compound	space group	functional	remark	result
Ba$_3$PbO$_5$	P$\bar{4}$3m	DFT (r2SCAN)	doubtful	hole effective mass (harmonic mean over directions) 1.216 m_0
C$_6$H$_{12}$Cl$_2$HgN$_4$S$_3$	P$\bar{1}$	r²SCAN+D3(BJ)	doubtful	hole effective mass (harmonic mean over directions) 4.730 m_0
PbN3Br	P21/m	DFT (PBEsol)	-	hole effective mass (harmonic mean over directions) 1.238 m_0; G$_H$ 19.55 GPa; E$_{VRH}$ 51.18 GPa; median optical transition energy E$_{med}$ 4.933 eV; isotropic Poisson ratio (VRH) 0.309
Cs3TaSeTe3	R3m	MVS	-	hole effective mass (harmonic mean over directions) 1.180 m_0
Ca$_2$HgO$_3$	Immm	TM	doubtful	hole effective mass (harmonic mean over directions) 1.079 m_0
LaBiO$_3$	P$\bar{3}$m1	rSCAN	-	hole effective mass (harmonic mean over directions) 1.866 m_0
CuCaAlSe3	Cm	SG4	doubtful	hole effective mass (harmonic mean over directions) 0.732 m_0
Mg$_3$Zn$_3$S$_5$Se	P1	DFT (PBEsol)	-	hole effective mass (harmonic mean over directions) 0.511 m_0